Calculated properties

Task: estimate the MACE-MPA-0 (machine-learned potential) result for IrAgCu2Al4 (P3m1) (-0.8% uniaxial strain along [0001]).
Answer: energy relative to the unstrained cell 0.579 meV/atom and uniaxial stress, positive in tension -1.545 GPa

Q: What does DFT-r2SCAN give for trigonal BiPbPO6 (P312, trigonal)?
A: The theoretical band gap is 1.11 eV.

Q: What does B3LYP give for trigonal GaAs5Se6Te3 (P3m1, trigonal)?
A: The theoretical smallest direct gap is 1.240 eV.

Q: What does B1WC give for monoclinic ZnAg2Hf2F14 (C2/m, monoclinic)?
A: The theoretical smallest direct gap is 1.601 eV.

Task: estimate the rSCAN result for rhombohedral Ge5Te6 (R-3m, rhombohedral).
Answer: density of states within about 0.4 eV of the Fermi level 0.457 states/eV per atom

Task: estimate the optB88-vdW result for tetragonal Pt4YCa3 (I4/mmm, tetragonal) (+1.5% [001] uniaxial strain).
Answer: density of states within about 0.2 eV of the Fermi level 0.311 states/eV per atom

Task: estimate the DFT (LDA) result for tetragonal Ga2CdTe4 (P-42m, tetragonal).
Answer: theoretical band gap 0.50 eV

Task: estimate the r2SCAN+D3(BJ) result for TiMo3Se5Te3 (Cm) (+0.75% biaxial strain in the (100) plane).
Answer: density of states within about 0.4 eV of the Fermi level 0.373 states/eV per atom, energy relative to the unstrained cell 1.061 meV/atom and mean in-plane stress, positive in tension 1.131 GPa

Q: What does DFT-r2SCAN give for trigonal V2HfBaO8 (P-3m1, trigonal)?
A: The shear modulus (Hill average) is 32.05 GPa, the Young's modulus (Hill average) is 84.29 GPa, the elastic constant C11 is 141.1 GPa, the elastic constant C12 is 71.50 GPa and the elastic constant C13 is 42.22 GPa.

Task: estimate the r2SCAN+SOC result for cubic In8IrCu3 (Pm-3m, cubic).
Answer: volume 21.0 Å³ per atom

Q: What does DFT-PBEsol give for triclinic CuScLu2O6 (P-1, triclinic)?
A: The volume is 11.7 Å³ per atom.

Q: What does DFT-r2SCAN give for Ta2Nb5 (I4/mmm) (-2% biaxial strain in the (001) plane)?
A: The strain normal to the (001) plane is 2.263 %.

Q: What does DFT-r2SCAN give for cubic Ru11Si5 (Pm-3m, cubic) (remark: doubtful: the cell is unstable against strain in DFT)?
A: The longitudinal speed of sound in a polycrystal is 6.065 km/s, the transverse speed of sound in a polycrystal is 2.602 km/s and the elastic Debye temperature is 371.3 K.

Q: What does WC give for ScPdSn (P-62m) (+1% uniaxial strain along [0001])?
A: The density of states within about 0.2 eV of the Fermi level is 0.351 states/eV per atom.

Task: estimate the DFT-PBEsol result for orthorhombic GaCuMg6 (Amm2, orthorhombic) (+2.25% shear, axes [100] and [010]).
Answer: energy relative to the unstrained cell 0.513 meV/atom and shear stress 0.508 GPa

Task: estimate the r2SCAN+D3(BJ) result for monoclinic C18H16S2 (P2_1/c, monoclinic) (remark: doubtful).
Answer: hole mass (harmonic mean over directions) 2.759 m_e

Q: What does PET-MAD-S 1.6 (machine-learned potential) give for rhombohedral In4BAs4Sb (R3m, rhombohedral)?
A: The shear modulus (Hill average) is 21.43 GPa, the Young's modulus (Hill average) is 57.04 GPa, the elastic constant C11 is 75.82 GPa, the elastic constant C12 is 45.16 GPa, the elastic constant C13 is 36.67 GPa and the elastic constant C33 is 125.0 GPa.

Task: estimate the DFT-r2SCAN result for orthorhombic AlGa3P3As (Pmm2, orthorhombic).
Answer: formation energy -0.55 eV per atom

Task: estimate the DFT-HSE06 result for trigonal Al4GaBAs6 (P3m1, trigonal) (remark: doubtful: it includes the strain energy of another functional's geometry).
Answer: formation energy -0.41 eV per atom

Task: estimate the r2SCAN+D3(BJ)-ATM result for tetragonal CuMo2Al3 (P4/mmm, tetragonal) (ε_biax = +2% in the (001) plane).
Answer: volume 15.0 Å³ per atom

Q: What does PET-OMat-S (machine-learned potential) give for tetragonal SnCu5Si (P4/mmm, tetragonal)?
A: The formation energy is 0.02 eV per atom.

Q: What does rev-vdW-DF2 give for Hf3NbO8 (P-4m2) (-1.5% biaxial strain in the (001) plane)?
A: The energy relative to the unstrained cell is 9.014 meV/atom and the mean in-plane stress, positive in tension is -9.237 GPa.

Task: estimate the DFT-HSE06 result for tetragonal AuNi2Hf2 (P4/mbm, tetragonal) (ε_biax = -1% in the (100) plane).
Answer: density of states within about 0.2 eV of the Fermi level 0.333 states/eV per atom, energy relative to the unstrained cell 3.255 meV/atom and mean in-plane stress, positive in tension -3.366 GPa

Q: What does DFT-PBEsol give for tetragonal AlNaMg2Se4 (I-42m, tetragonal) (constrained to the Mg2AgAlSe4 lattice)?
A: The elastic constant C33 is 58.79 GPa, the elastic constant C44 is 17.84 GPa, the Poisson's ratio (Hill average) is 0.406, the longitudinal speed of sound in a polycrystal is 4.444 km/s, the transverse speed of sound in a polycrystal is 1.764 km/s and the elastic Debye temperature is 203.2 K.